Calculations on a neutral vacant zinc site in rhombohedral Pt2CuZn [R-3m, rhombohedral] (36-atom cell, from the pure elements) with PET-OMAD-S (machine-learned potential) yield a defect formation enthalpy ΔHf of 1.17 eV. Calculations on a neutral Pt vacancy in SrPtAuIn [R3m] (32-atom cell, from the pure elements) with GGA-PBEsol yield a defect formation enthalpy ΔHf of 0.85 eV. With r²SCAN, we obtain for a neutral vacant strontium site in rhombohedral SrCa2TeO6 [R-3, rhombohedral] (40-atom cell, from the pure elements) a defect formation enthalpy ΔHf of 8.67 eV. Calculations on a hydrogen-on-nitrogen substitution in NaCl-type MnN (1 in 16) with GGA-PBEsol (remark: not the ground state) yield a ΔE_sub of 0.09 eV. Calculations on the (010) surface of Sr4SbBr5 [C2/m] (9.2 Å film) with HISS yield a calculated minimum direct energy gap of 1.785 eV. Calculations on ilmenite-type ZnTiO3 with HISS yield a calculated largest gap near EF of 5.678 eV and a calculated E_LUMO − E_HOMO of 5.678 eV. In the lab, ZnTiO3 (R-3) shows a band gap of 3.06 eV. Calculations on the (110) face of tetragonal Fe5Co2Pt2Ni [P4mm, tetragonal] (3.8 Å film) with HSE (remark: doubtful: it includes the strain energy of another functional's geometry) yield a surface energy σ of 2.15 J/m². Calculations on the (110) face of orthorhombic FeCoNi4 [Pmm2, orthorhombic] (8.0 Å film) with GGA-PBEsol yield a near-Fermi-level density of states (DOS, window half-width ≈ 0.2 eV) of 1.088 states/eV per atom, a DOS spin polarization near EF of -74.99 % and a largest on-site spin moment of 2.854 μB.